Relaxed structures from a DFT study of these cases:
- N on Si's site with added H near the interface of pseudomorphic Si0.75Ge0.25 on Si(001)
- N on Si's site near the interface of pseudomorphic Si0.75Ge0.25 on Si(001)

They can include metastable forms and reference structures, such as a clean host or a free molecule. Learned potentials proposed many of the starting structures, and made any amorphous part.

A periodic cell (Ge30HNSi209, charge +1, net moment 1 μB), relaxed in r2SCAN:
241
Lattice="12.174 0 0 0 12.174 0 0 0 32.9198" pbc="T T T"
Si 7.906 0.634 0.673
Si 11.552 1.884 0.688
Si 3.03 3.066 0.71
Si 6.673 4.314 0.682
Ge 10.323 5.504 0.696
Si 1.819 6.712 0.703
Si 5.464 7.951 0.698
Ge 9.111 9.158 0.704
Ge 0.621 10.335 0.686
Si 4.262 11.592 0.711
Ge 0.001 0.053 2.083
Si 3.649 1.243 2.077
Ge 7.298 2.47 2.079
Si 10.951 3.664 2.098
Si 2.396 4.88 2.062
Si 6.097 6.134 2.052
Si 9.739 7.334 2.113
Si 1.221 8.506 2.105
Si 4.851 9.763 2.082
Si 8.465 11.008 2.075
Ge 4.246 5.513 3.438
Si 7.908 6.724 3.437
Si 1.857 0.625 3.463
Si 5.464 1.814 3.459
Si 9.156 3.043 3.473
Si 0.594 4.292 3.456
Si 11.575 7.907 3.472
Si 3.038 9.15 3.463
Si 6.669 10.371 3.454
Ge 10.302 11.581 3.49
Si 6.083 0.017 4.839
Si 3.607 7.334 4.843
Si 7.291 8.533 4.791
Si 10.966 9.722 4.828
Si 2.46 10.987 4.823
Si 9.714 1.256 4.892
Ge 1.201 2.45 4.867
Ge 4.863 3.641 4.878
Ge 8.526 4.891 4.855
Si 12.172 6.092 4.859
Si 7.887 0.641 6.224
Si 1.824 6.685 6.228
Ge 5.482 7.886 6.206
Ge 9.136 9.081 6.205
Ge 0.619 10.367 6.223
Si 4.261 11.616 6.201
Si 11.533 1.826 6.27
Si 3.028 3.051 6.283
Si 6.707 4.254 6.265
Si 10.382 5.465 6.254
Si 12.172 0.027 7.645
Si 3.655 1.226 7.622
Si 7.303 2.44 7.626
Si 10.958 3.65 7.644
Si 2.428 4.878 7.63
Si 6.078 6.054 7.63
Si 9.72 7.249 7.623
Si 1.207 8.5 7.588
Ge 4.879 9.786 7.603
Ge 8.536 10.976 7.619
Si 1.838 0.616 8.993
Si 5.48 1.843 8.985
Si 9.13 3.019 9.003
Si 0.618 4.253 9.008
Si 4.266 5.433 8.996
Si 7.908 6.636 8.982
Ge 11.56 7.901 9.008
Ge 3.012 9.13 9.006
Si 6.714 10.341 9.006
Si 10.381 11.562 9.026
Ge 6.119 0.014 10.383
Si 9.735 1.199 10.375
Si 1.26 2.437 10.368
Si 4.871 3.632 10.393
Si 8.489 4.831 10.366
Si 0.028 6.062 10.395
Ge 3.661 7.255 10.419
Ge 7.313 8.488 10.386
Si 10.954 9.747 10.415
Si 2.382 10.972 10.381
Ge 11.602 1.77 11.75
Ge 10.329 5.483 11.747
Si 7.96 0.602 11.793
Si 3.056 3.026 11.773
Si 6.696 4.232 11.766
Si 1.817 6.646 11.804
Si 5.505 7.847 11.809
Si 9.143 9.133 11.784
Si 0.616 10.314 11.772
Ge 4.232 11.551 11.77
Si 7.331 2.426 13.139
Si 1.244 8.499 13.135
Si 3.626 1.21 13.164
Ge 10.968 3.63 13.184
Si 2.454 4.836 13.165
Si 6.098 6.034 13.178
Si 9.702 7.313 13.152
Ge 4.886 9.688 13.197
Si 8.532 10.942 13.16
Si 0.017 12.106 13.168
Si 1.84 0.531 14.524
Ge 5.5 1.783 14.545
Si 9.114 3.032 14.545
Si 0.658 4.218 14.538
Si 7.915 6.673 14.542
Ge 11.564 7.909 14.52
Si 10.364 11.511 14.52
Si 4.271 5.432 14.55
Si 3.03 9.07 14.563
Si 6.743 10.325 14.567
Ge 9.727 1.169 15.913
Ge 1.235 2.368 15.928
Si 4.878 3.623 15.942
Si 8.535 4.853 15.908
Ge 0.025 6.037 15.94
Si 3.667 7.259 15.92
Si 7.323 8.495 15.926
Si 10.956 9.733 15.936
Si 2.441 10.904 15.917
Si 6.108 12.111 15.96
Si 7.923 0.539 17.344
Si 11.565 1.757 17.316
Si 3.081 2.97 17.322
Si 6.728 4.22 17.268
Si 10.338 5.433 17.312
Si 1.874 6.659 17.317
Si 5.491 7.883 17.283
Si 9.148 9.094 17.301
Si 0.62 10.309 17.292
Si 4.263 11.511 17.292
Si 10.943 3.585 18.638
Si 2.458 4.808 18.645
Si 6.128 6.045 18.618
Si 3.646 1.13 18.702
Si 7.315 2.4 18.654
Si 9.758 7.28 18.674
Si 1.234 8.488 18.664
Si 4.87 9.701 18.667
Si 8.569 10.895 18.715
Si 0.009 12.113 18.683
Si 5.495 1.779 20.014
Si 9.137 3.005 20.029
Si 0.615 4.161 19.96
Si 4.319 5.401 19.959
Si 7.92 6.672 20.02
Si 11.595 7.874 20.042
Si 3.049 9.082 20.044
Si 6.704 10.31 20.024
Si 1.813 0.485 20.092
Si 10.419 11.486 20.106
Si 0.009 5.975 21.296
Si 3.718 7.212 21.294
Si 9.746 1.18 21.391
Si 1.224 2.373 21.37
Si 4.896 3.609 21.366
Si 8.543 4.856 21.384
Si 7.292 8.495 21.391
Si 6.096 12.14 21.379
Si 11.055 9.656 21.525
Si 2.392 10.819 21.522
Si 1.915 6.448 22.544
Si 7.908 0.596 22.744
Si 11.564 1.828 22.738
Si 3.072 2.966 22.709
Si 6.71 4.256 22.733
Si 10.384 5.491 22.729
Si 5.451 7.89 22.734
Si 9.117 9.127 22.74
Si 4.267 11.535 22.735
Si 0.646 10.212 23.112
H 1.533 7.597 23.38
Si 12.13 0.034 24.143
Si 3.646 1.178 24.098
Si 7.304 2.436 24.094
Si 10.97 3.67 24.095
Si 2.492 4.781 24.055
Si 6.143 6.104 24.09
Si 9.904 7.383 24.086
Si 4.686 9.681 24.088
Si 8.453 10.941 24.109
N 1.003 9.147 24.559
Si 5.463 1.849 25.446
Si 9.129 3.081 25.448
Si 0.633 4.324 25.428
Si 4.271 5.518 25.42
Si 8.009 6.755 25.43
Si 11.81 8.225 25.357
Si 2.653 9.226 25.354
Si 6.572 10.332 25.438
Si 1.793 0.675 25.476
Si 10.277 11.614 25.479
Si 0.062 6.246 26.693
Si 3.516 7.383 26.684
Si 6.055 0.019 26.804
Si 9.709 1.273 26.829
Si 1.206 2.514 26.821
Si 4.86 3.696 26.797
Si 8.528 4.918 26.795
Si 7.281 8.547 26.788
Si 10.928 9.818 26.839
Si 2.387 11.031 26.838
Si 10.384 5.581 28.082
Si 5.394 7.961 28.07
Si 7.88 0.645 28.168
Si 11.556 1.883 28.172
Si 3.044 3.092 28.173
Si 6.689 4.306 28.151
Si 1.82 6.734 28.167
Si 9.095 9.171 28.164
Si 0.577 10.42 28.202
Si 4.239 11.604 28.175
Si 3.637 1.263 29.534
Si 7.279 2.479 29.522
Si 10.959 3.744 29.489
Si 2.426 4.914 29.529
Si 6.024 6.142 29.471
Si 9.72 7.344 29.502
Si 1.202 8.569 29.523
Si 4.851 9.762 29.5
Si 8.503 11.002 29.529
Si 12.157 0.069 29.553
Si 7.869 6.737 30.836
Si 1.82 0.654 30.903
Si 5.463 1.867 30.898
Si 9.123 3.101 30.853
Si 0.605 4.306 30.884
Si 4.247 5.519 30.89
Si 11.547 7.946 30.869
Si 3.041 9.158 30.881
Si 6.673 10.377 30.873
Si 10.331 11.617 30.89
Si 6.072 0.029 32.248
Si 9.728 1.277 32.243
Si 8.467 4.911 32.209
Si 0.002 6.136 32.239
Si 7.263 8.545 32.225
Si 10.939 9.773 32.217
Si 2.463 10.995 32.237
Si 1.205 2.482 32.257
Si 4.843 3.692 32.259
Si 3.636 7.339 32.261

A periodic cell (Ge30HNSi209, charge +1, net moment 1 μB), relaxed in HSE06:
241
Lattice="12.174 0 0 0 12.174 0 0 0 32.9198" pbc="T T T"
Si 7.922 0.58 0.675
Si 11.57 1.829 0.69
Si 3.046 3.008 0.706
Si 6.686 4.261 0.674
Ge 10.345 5.455 0.709
Si 1.835 6.663 0.706
Si 5.478 7.907 0.698
Ge 9.123 9.115 0.707
Ge 0.638 10.286 0.689
Si 4.287 11.541 0.7
Si 6.111 6.087 2.042
Ge 0.02 0.004 2.089
Si 3.672 1.192 2.071
Ge 7.319 2.424 2.076
Si 10.975 3.613 2.1
Si 2.413 4.829 2.056
Si 9.754 7.291 2.117
Si 1.237 8.458 2.107
Si 4.865 9.72 2.082
Si 8.475 10.963 2.081
Ge 4.254 5.485 3.433
Si 7.912 6.695 3.431
Si 1.875 0.596 3.463
Si 5.475 1.784 3.457
Si 9.169 3.015 3.475
Si 0.607 4.262 3.456
Si 11.584 7.88 3.474
Si 3.045 9.124 3.463
Si 6.674 10.342 3.458
Ge 10.308 11.555 3.497
Si 3.614 7.309 4.839
Si 7.297 8.505 4.785
Si 10.977 9.696 4.829
Si 2.473 10.964 4.824
Si 6.092 12.167 4.838
Si 9.723 1.234 4.896
Ge 1.215 2.423 4.867
Ge 4.873 3.615 4.876
Ge 8.536 4.868 4.852
Si 0.008 6.065 4.855
Si 7.888 0.638 6.225
Si 1.824 6.678 6.224
Ge 5.481 7.88 6.205
Ge 9.135 9.072 6.203
Ge 0.622 10.365 6.223
Si 4.263 11.614 6.202
Si 11.536 1.821 6.273
Si 3.031 3.046 6.287
Si 6.71 4.248 6.265
Si 10.385 5.459 6.253
Si 0.001 0.027 7.648
Si 3.657 1.224 7.624
Si 7.304 2.437 7.624
Si 10.958 3.648 7.642
Si 2.429 4.876 7.626
Si 6.081 6.05 7.628
Si 9.722 7.243 7.622
Si 1.209 8.495 7.584
Ge 4.883 9.786 7.602
Ge 8.541 10.974 7.616
Si 1.832 0.636 8.995
Si 5.475 1.86 8.985
Si 9.124 3.033 9.001
Si 0.611 4.271 9.004
Si 4.26 5.447 8.991
Si 7.903 6.651 8.979
Ge 11.553 7.921 9.007
Ge 3.004 9.149 9.004
Si 6.711 10.361 9.006
Si 10.376 11.58 9.031
Ge 6.117 0.035 10.385
Si 9.729 1.218 10.376
Si 1.249 2.461 10.364
Si 4.864 3.651 10.387
Si 8.482 4.848 10.359
Si 0.024 6.082 10.389
Ge 3.658 7.274 10.412
Ge 7.317 8.51 10.383
Si 10.951 9.769 10.42
Si 2.373 10.995 10.38
Ge 10.313 5.523 11.74
Si 7.949 0.642 11.8
Ge 11.584 1.811 11.757
Si 3.039 3.069 11.763
Si 6.682 4.268 11.759
Si 1.805 6.686 11.797
Si 5.498 7.884 11.8
Si 9.135 9.176 11.792
Si 0.603 10.356 11.778
Ge 4.217 11.592 11.771
Si 7.315 2.47 13.138
Si 1.236 8.539 13.131
Si 3.601 1.259 13.154
Ge 10.944 3.678 13.189
Si 2.443 4.88 13.154
Si 6.093 6.076 13.165
Si 9.69 7.351 13.152
Ge 4.878 9.724 13.191
Si 8.528 10.989 13.17
Si 0.006 12.149 13.175
Si 1.822 0.594 14.531
Ge 5.462 1.853 14.534
Si 0.641 4.281 14.528
Si 4.257 5.502 14.529
Si 7.897 6.719 14.541
Ge 11.548 7.967 14.518
Si 10.35 11.584 14.537
Si 9.075 3.102 14.556
Si 3.014 9.123 14.56
Si 6.728 10.373 14.563
Ge 9.714 1.259 15.931
Ge 1.226 2.446 15.928
Si 4.865 3.714 15.927
Si 8.491 4.915 15.938
Ge 0.012 6.094 15.939
Si 3.651 7.315 15.915
Si 7.307 8.538 15.92
Si 10.939 9.793 15.935
Si 2.428 10.96 15.91
Si 6.069 12.171 15.925
Si 7.857 0.629 17.3
Si 11.556 1.884 17.338
Si 3.071 3.098 17.305
Si 6.665 4.311 17.313
Si 10.319 5.491 17.309
Si 1.857 6.729 17.317
Si 5.471 7.939 17.279
Si 9.125 9.15 17.291
Si 0.601 10.385 17.282
Si 4.244 11.572 17.285
Si 12.165 0.034 18.646
Si 3.668 1.255 18.628
Si 8.483 10.978 18.636
Si 7.283 2.467 18.654
Si 10.958 3.712 18.709
Si 2.437 4.907 18.683
Si 6.044 6.135 18.69
Si 9.735 7.324 18.661
Si 1.214 8.558 18.652
Si 4.857 9.749 18.658
Si 1.824 0.685 19.97
Si 5.468 1.848 20.024
Si 9.113 3.066 20.017
Si 7.903 6.718 20.016
Si 11.57 7.941 20.018
Si 3.026 9.156 20.028
Si 6.684 10.359 20.02
Si 10.311 11.615 19.97
Si 0.626 4.351 20.076
Si 4.211 5.532 20.087
Si 10.897 9.78 21.312
Si 2.452 11.035 21.314
Si 6.072 0.008 21.38
Si 9.717 1.236 21.369
Si 1.212 2.477 21.374
Si 4.864 3.677 21.389
Si 8.509 4.888 21.371
Si 7.308 8.534 21.381
Si 0.022 6.191 21.482
Si 3.586 7.374 21.486
Si 0.506 10.643 22.509
Si 7.902 0.606 22.732
Si 11.542 1.879 22.71
Si 3.038 3.063 22.734
Si 6.702 4.262 22.741
Si 10.34 5.489 22.729
Si 5.493 7.911 22.741
Si 9.14 9.144 22.737
Si 4.238 11.573 22.737
Si 1.8 6.792 23.001
H 1.079 8.942 23.784
Si 12.123 0.067 24.087
Si 3.637 1.224 24.096
Si 7.305 2.428 24.094
Si 10.957 3.676 24.097
Si 6.145 6.096 24.101
Si 9.872 7.339 24.076
Si 4.745 9.684 24.075
Si 8.467 10.939 24.091
Si 2.464 4.856 24.158
N 1.35 8.129 24.385
Si 1.812 0.568 25.435
Si 5.481 1.796 25.448
Si 9.141 3.02 25.449
Si 8.01 6.702 25.446
Si 11.838 7.841 25.386
Si 2.87 8.909 25.384
Si 6.617 10.299 25.442
Si 10.325 11.533 25.434
Si 0.63 4.198 25.473
Si 4.33 5.432 25.473
Si 11.06 9.69 26.725
Si 2.374 10.845 26.725
Si 9.742 1.185 26.811
Si 1.226 2.374 26.829
Si 4.896 3.603 26.827
Si 8.542 4.848 26.805
Si 0.062 6.026 26.828
Si 3.653 7.224 26.82
Si 7.32 8.499 26.791
Si 6.075 12.135 26.799
Si 5.493 7.888 28.148
Si 9.189 9.089 28.099
Si 4.231 11.483 28.105
Si 7.909 0.573 28.156
Si 11.565 1.794 28.178
Si 3.056 3.003 28.172
Si 6.717 4.231 28.172
Si 10.362 5.459 28.16
Si 1.854 6.641 28.211
Si 0.614 10.322 28.178
Si 3.646 1.15 29.497
Si 7.312 2.397 29.526
Si 10.971 3.631 29.53
Si 6.081 6.055 29.516
Si 9.748 7.282 29.509
Si 1.233 8.492 29.531
Si 4.878 9.702 29.505
Si 8.563 10.917 29.487
Si 0.01 12.149 29.535
Si 2.454 4.815 29.555
Si 6.718 10.316 30.849
Si 1.837 0.577 30.891
Si 5.475 1.778 30.87
Si 9.135 3.015 30.883
Si 0.621 4.231 30.901
Si 4.272 5.447 30.904
Si 7.909 6.678 30.864
Si 11.571 7.883 30.874
Si 3.067 9.096 30.885
Si 10.358 11.544 30.881
Si 4.865 3.608 32.249
Si 8.5 4.846 32.222
Si 0.025 6.073 32.243
Si 7.281 8.493 32.226
Si 10.961 9.71 32.218
Si 2.486 10.931 32.236
Si 6.107 12.136 32.232
Si 9.753 1.195 32.251
Si 1.229 2.405 32.256
Si 3.658 7.275 32.265

A periodic cell (Ge30HNSi209), relaxed in HSE06:
241
Lattice="12.174 0 0 0 12.174 0 0 0 32.9198" pbc="T T T"
Si 7.923 0.571 0.672
Si 11.573 1.821 0.686
Si 3.05 3 0.701
Si 6.688 4.253 0.668
Ge 10.35 5.447 0.707
Si 1.837 6.657 0.7
Si 5.479 7.902 0.692
Ge 9.125 9.109 0.701
Ge 0.64 10.28 0.681
Si 4.291 11.534 0.692
Si 6.113 6.081 2.036
Si 3.676 1.185 2.067
Ge 7.321 2.418 2.072
Si 10.978 3.606 2.098
Si 2.415 4.823 2.051
Si 9.756 7.286 2.112
Si 1.239 8.453 2.103
Si 4.866 9.714 2.077
Si 8.477 10.956 2.079
Ge 0.022 12.171 2.084
Ge 4.255 5.482 3.429
Si 7.913 6.691 3.427
Si 1.877 0.592 3.459
Si 5.477 1.78 3.454
Si 9.171 3.011 3.472
Si 0.61 4.258 3.453
Si 11.585 7.877 3.471
Si 3.046 9.121 3.459
Si 6.674 10.338 3.455
Ge 10.309 11.551 3.494
Ge 8.537 4.865 4.849
Si 3.615 7.307 4.836
Si 7.298 8.501 4.782
Si 10.978 9.693 4.826
Si 2.474 10.961 4.822
Si 6.094 12.164 4.837
Si 9.725 1.231 4.894
Ge 1.217 2.419 4.865
Ge 4.874 3.613 4.873
Si 0.009 6.063 4.853
Si 7.888 0.638 6.224
Si 1.824 6.678 6.223
Ge 5.481 7.879 6.204
Ge 9.135 9.072 6.201
Ge 0.622 10.365 6.222
Si 4.264 11.614 6.201
Si 11.537 1.82 6.272
Si 3.032 3.045 6.286
Si 6.71 4.247 6.264
Si 10.385 5.459 6.251
Si 0.001 0.027 7.648
Si 3.657 1.224 7.624
Si 7.304 2.438 7.624
Si 10.958 3.648 7.641
Si 2.428 4.876 7.625
Si 6.081 6.05 7.627
Si 9.722 7.243 7.621
Si 1.209 8.496 7.584
Ge 4.884 9.786 7.602
Ge 8.542 10.974 7.615
Si 1.831 0.639 8.996
Si 5.475 1.862 8.986
Si 9.123 3.036 9.002
Si 0.61 4.274 9.005
Si 4.259 5.45 8.992
Si 7.902 6.653 8.98
Ge 11.552 7.924 9.008
Ge 3.003 9.152 9.005
Si 6.711 10.364 9.007
Si 10.375 11.582 9.032
Ge 6.116 0.038 10.387
Si 9.727 1.222 10.378
Si 1.246 2.465 10.366
Si 4.862 3.655 10.388
Si 8.48 4.851 10.361
Si 0.022 6.086 10.391
Ge 3.658 7.277 10.414
Ge 7.317 8.514 10.385
Si 10.95 9.773 10.423
Si 2.372 10.998 10.383
Ge 10.311 5.529 11.743
Si 7.947 0.647 11.803
Ge 11.582 1.817 11.761
Si 3.035 3.076 11.764
Si 6.679 4.274 11.761
Si 1.803 6.693 11.799
Si 5.497 7.89 11.802
Si 9.133 9.182 11.796
Si 0.602 10.363 11.782
Ge 4.215 11.597 11.774
Si 7.311 2.477 13.141
Si 1.234 8.545 13.135
Si 3.597 1.266 13.156
Ge 10.941 3.686 13.194
Si 2.441 4.888 13.156
Si 6.092 6.084 13.167
Si 9.688 7.358 13.157
Ge 4.876 9.73 13.195
Si 8.527 10.995 13.175
Si 0.004 12.155 13.18
Si 1.819 0.603 14.537
Ge 5.456 1.863 14.537
Si 0.639 4.292 14.531
Si 4.254 5.514 14.531
Si 7.895 6.727 14.547
Ge 11.546 7.975 14.524
Si 10.348 11.594 14.544
Si 9.069 3.113 14.562
Si 3.011 9.132 14.565
Si 6.725 10.38 14.569
Si 6.061 0.006 15.927
Ge 9.71 1.272 15.936
Ge 1.224 2.46 15.931
Si 4.862 3.728 15.929
Si 8.487 4.925 15.948
Ge 0.011 6.104 15.947
Si 3.648 7.325 15.922
Si 7.304 8.546 15.928
Si 10.936 9.802 15.941
Si 2.424 10.969 15.916
Si 7.848 0.642 17.298
Si 11.553 1.905 17.342
Si 3.07 3.117 17.308
Si 6.657 4.325 17.323
Si 10.316 5.504 17.318
Si 1.854 6.743 17.327
Si 5.466 7.948 17.29
Si 9.123 9.159 17.299
Si 0.597 10.394 17.29
Si 4.24 11.58 17.293
Si 12.159 0.053 18.642
Si 3.666 1.274 18.623
Si 8.472 10.994 18.631
Si 7.278 2.478 18.657
Si 10.962 3.731 18.724
Si 2.434 4.922 18.694
Si 6.032 6.146 18.708
Si 9.737 7.336 18.674
Si 1.21 8.57 18.666
Si 4.848 9.755 18.672
Si 1.823 0.712 19.957
Si 5.465 1.855 20.029
Si 9.107 3.082 20.018
Si 7.899 6.729 20.023
Si 11.566 7.961 20.04
Si 6.682 10.364 20.026
Si 10.294 11.636 19.955
Si 0.626 4.387 20.099
Si 4.195 5.553 20.114
Si 3.018 9.171 20.05
Si 10.889 9.829 21.293
Si 2.429 11.074 21.296
Si 6.063 0.009 21.388
Si 9.709 1.252 21.365
Si 1.21 2.496 21.372
Si 4.859 3.682 21.394
Si 8.509 4.9 21.378
Si 7.31 8.541 21.393
Si 0.044 6.228 21.523
Si 3.552 7.385 21.529
Si 0.519 10.6 22.539
Si 7.9 0.605 22.733
Si 11.534 1.905 22.707
Si 3.043 3.041 22.741
Si 6.702 4.265 22.744
Si 10.342 5.508 22.731
Si 5.49 7.912 22.744
Si 9.156 9.149 22.733
Si 4.224 11.552 22.733
Si 1.787 6.834 23.116
H 0.904 9.453 23.376
Si 12.111 0.091 24.053
Si 3.635 1.201 24.096
Si 7.305 2.426 24.094
Si 10.959 3.693 24.096
Si 2.474 4.837 24.143
Si 6.153 6.098 24.108
Si 9.921 7.36 24.088
Si 4.701 9.658 24.086
Si 8.463 10.934 24.091
N 1.426 7.904 24.553
Si 1.799 0.548 25.425
Si 5.479 1.784 25.446
Si 9.146 3.016 25.445
Si 8.036 6.707 25.436
Si 11.957 7.818 25.353
Si 2.793 8.818 25.352
Si 6.598 10.283 25.429
Si 10.336 11.524 25.421
Si 0.64 4.197 25.475
Si 4.33 5.428 25.475
Si 11.091 9.66 26.686
Si 2.368 10.8 26.687
Si 9.746 1.173 26.801
Si 1.226 2.36 26.819
Si 4.897 3.595 26.822
Si 8.547 4.845 26.802
Si 0.046 6.015 26.837
Si 3.677 7.226 26.831
Si 7.328 8.492 26.785
Si 6.074 12.12 26.792
Si 7.912 0.559 28.146
Si 9.214 9.079 28.072
Si 4.218 11.46 28.079
Si 11.568 1.782 28.173
Si 3.056 2.991 28.165
Si 6.721 4.22 28.165
Si 10.364 5.436 28.169
Si 1.861 6.625 28.199
Si 5.512 7.869 28.154
Si 0.617 10.313 28.164
Si 3.646 1.131 29.48
Si 7.316 2.384 29.518
Si 10.97 3.612 29.534
Si 2.457 4.806 29.549
Si 6.094 6.041 29.521
Si 9.752 7.274 29.498
Si 1.238 8.48 29.518
Si 4.883 9.692 29.494
Si 8.573 10.901 29.471
Si 0.014 12.135 29.526
Si 6.724 10.308 30.835
Si 1.839 0.568 30.882
Si 5.474 1.765 30.858
Si 9.135 3 30.884
Si 0.624 4.22 30.897
Si 4.276 5.435 30.899
Si 7.92 6.669 30.863
Si 11.576 7.874 30.864
Si 3.07 9.086 30.874
Si 10.361 11.534 30.873
Si 9.755 1.181 32.249
Si 4.868 3.596 32.242
Si 8.506 4.836 32.22
Si 0.027 6.065 32.236
Si 7.283 8.486 32.219
Si 10.964 9.7 32.21
Si 2.49 10.922 32.228
Si 6.112 12.127 32.223
Si 1.232 2.394 32.251
Si 3.661 7.268 32.257
